DFT results

[SevenNet-l3i5+D3(BJ) (machine-learned potential)] wurtzite BeS (remark: without LO-TO splitting): highest-frequency Γ mode without LO–TO splitting = 572 cm-1